tetragonal Ge2NY4 (#139) / r²SCAN / total magnetic moment per atom 0.00 μ_B/atom